Calculated properties

| Formula | Space group | Functional | Remark | Mixing energy relative to Pb₂ZrHfO₆ and Ca₂ZrHfO₆ in the R3m structure [meV/atom] |
|---|---|---|---|---|
| CaPbZrHfO6 | R3m | LAK | doubtful: it includes the strain energy of another functional's geometry | 4.472 |